DFT results

crystal & symmetry & method & remark & volume [Å³ per atom] \\
\hline
In$_2$AlNb$_6$C$_3$ & Cm & DFT (PBEsol) & - & 15.1 \\
Al$_2$GeSe & I-42d & SevenNet-0 (machine-learned potential) & - & 23.8 \\
Al$_3$AuSr & I4mm & DFT-LDA & - & 20.5 \\
cubic Cs₂FeO₆Sr & Fm-3m & PET-OMat-S (machine-learned potential) & not the ground state & 17.2 \\